Simulation summary

Q: What does phonons alone in r2SCAN, at 300 K give for Zr₅Si₃O (P6₃/mcm, hexagonal)?
A: The mean free path of electrons at 300 K is 5.2 nm.

Q: What does phonons alone in PBEsol, at 300 K give for LuMgNiIn₄ (P4/mmm, tetragonal)?
A: The mean free path of electrons at 300 K is 14.8 nm.

Task: estimate the phonons alone in PBEsol, at 300 K result for NbSiSb (P4/nmm, tetragonal).
Answer: mean free path of electrons at 300 K 24.5 nm

Q: What does phonons alone in PBEsol, at 300 K give for ThIrAl (P-62m, hexagonal)?
A: The mean free path of electrons at 300 K is 5.0 nm.

Task: estimate the phonons alone in PBEsol, at 300 K result for CaNi2Ge2 (I4/mmm).
Answer: mean free path of electrons at 300 K 6.2 nm

Q: What does phonons alone in PBEsol, at 300 K give for La₂GeSe (P4/mmm, tetragonal)?
A: The mean free path of electrons at 300 K is 13.7 nm.

Task: estimate the phonons alone in PBEsol, at 300 K result for La₂ZnGaI (P-6m2, hexagonal).
Answer: mean free path of electrons at 300 K 2.7 nm

Task: estimate the phonons alone in PBEsol, at 300 K result for Hf₃CdC (Pm-3m, cubic).
Answer: mean free path of electrons at 300 K 5.8 nm

Q: What does phonons alone in PBEsol, at 300 K give for Li₃IrH₂ (P-3m1, trigonal)?
A: The mean free path of electrons at 300 K is 10.4 nm.

Q: What does phonons alone in PBEsol, at 300 K give for Y₂AsS (R-3m, rhombohedral)?
A: The mean free path of electrons at 300 K is 9.7 nm.

Task: estimate the phonons alone in PBEsol, at 300 K result for Li₂PdPt (P6₃/mmc, hexagonal).
Answer: mean free path of electrons at 300 K 27.3 nm

Q: What does phonons alone in PBEsol, at 300 K give for 1T-nickel ditelluride (P-3m1, trigonal)?
A: The mean free path of electrons at 300 K is 7.6 nm.

Task: estimate the phonons alone in PBEsol, at 300 K result for LiPdBi (F-43m, cubic).
Answer: mean free path of electrons at 300 K 7.4 nm

Task: estimate the phonons alone in PBEsol, at 300 K result for CaMgN (R-3m).
Answer: mean free path of electrons at 300 K 15.0 nm

Q: What does phonons alone in PBEsol, at 300 K give for ScAu₂ (I4/mmm, tetragonal)?
A: The mean free path of electrons at 300 K is 17.1 nm.

Q: What does phonons alone in PBEsol, at 300 K give for CsPd3HgS2 (R-3m)?
A: The mean free path of electrons at 300 K is 27.1 nm.

Task: estimate the phonons alone in PBEsol, at 300 K result for NaPdH (P4/mmm, tetragonal).
Answer: mean free path of electrons at 300 K 34.6 nm

Task: estimate the phonons alone in PBEsol, at 300 K result for Ca₃Al₂Ge₂ (Immm, orthorhombic).
Answer: mean free path of electrons at 300 K 9.3 nm

Q: What does phonons alone in PBEsol, at 300 K give for L12 TiIr3 (Pm-3m)?
A: The mean free path of electrons at 300 K is 8.1 nm.

Task: estimate the phonons alone in PBEsol, at 300 K result for BaIr₂P₂ (I4/mmm, tetragonal).
Answer: mean free path of electrons at 300 K 4.4 nm

Q: What does phonons alone in PBEsol, at 300 K give for Ru₂GaAl₂ (I4/mmm, tetragonal)?
A: The mean free path of electrons at 300 K is 17.0 nm.

Task: estimate the phonons alone in PBEsol, at 300 K result for L12 YPt₃.
Answer: mean free path of electrons at 300 K 10.9 nm

Task: estimate the phonons alone in PBEsol, at 300 K result for Ba₂Pt (P-3m1, trigonal).
Answer: mean free path of electrons at 300 K 16.9 nm

Task: estimate the phonons alone in PBEsol, at 300 K result for NaBa₂O (Cmme, orthorhombic).
Answer: mean free path of electrons at 300 K 14.1 nm

Q: What does phonons alone in PBEsol, at 300 K give for SrThAu₂Ge₂ (P-3m1, trigonal)?
A: The mean free path of electrons at 300 K is 14.2 nm.

Q: What does phonons alone in PBEsol, at 300 K give for La₂Ni₂Te (P-6m2, hexagonal)?
A: The mean free path of electrons at 300 K is 2.2 nm.

Q: What does phonons alone in PBEsol, at 300 K give for Zr₆RuSb₂ (P-62m, hexagonal)?
A: The mean free path of electrons at 300 K is 1.9 nm.

Task: estimate the phonons alone in PBEsol, at 300 K result for PdPtTe₂ (R3m, rhombohedral).
Answer: mean free path of electrons at 300 K 7.5 nm

Task: estimate the phonons alone in PBEsol, at 300 K result for NbPtAu (Imm2, orthorhombic).
Answer: mean free path of electrons at 300 K 6.2 nm

Q: What does phonons alone in PBEsol, at 300 K give for Na₂MgP (P4/nmm, tetragonal)?
A: The mean free path of electrons at 300 K is 29.5 nm.

Q: What does phonons alone in PBEsol, at 300 K give for Li5MgSi2 (P-4m2)?
A: The mean free path of electrons at 300 K is 12.7 nm.

Task: estimate the phonons alone in PBEsol, at 300 K result for Ca₂RhH₆ (Fm-3m, cubic).
Answer: mean free path of electrons at 300 K 19.0 nm